DFT results

amorphous InGaZnO4 (cooled at 270 K/ps), O atom (bonded to 2 In and 1 Ga; 3.80 Å from the defect) at an O vacancy (charge 0; the missing O was bonded to 2 In and 1 Ga; nearest metals Ga at 1.7 Å, In at 2.0 Å, In at 2.5 Å, Zn at 2.9 Å and In at 3.0 Å) / LAK on r²SCAN geometries (remark: such values missed their lab check; a learned potential made the glass) / quadrupole coupling C_Q of ¹⁷O 2.85 MHz